Calculated properties

[VASP (PBEsol, Makov-Payne)] threefold vacancy beside Si in polar HfO2 at Δμ(O) = −2 eV: thermal trap depth of the first electron = 1.32 eV, relaxation energy for the first trapped electron = 1.33 eV, E_bind = 1.06 eV